{"formula": "three-coordinate P bonded to three Si atoms in place of a dangling-bond Si near the HfSiO4/Si(001) boundary", "case": "0.6 Å into the Si from interface 2, the lower (001) face of Si against HfSiO4", "xc": "DFT-r2SCAN", "remark": "one site in one model; not checked against measurements", "passivation reaction energy (negative if exothermic) exchanging atoms with black P and Si (Fermi level at mid-gap of Si) [eV]": -1.38}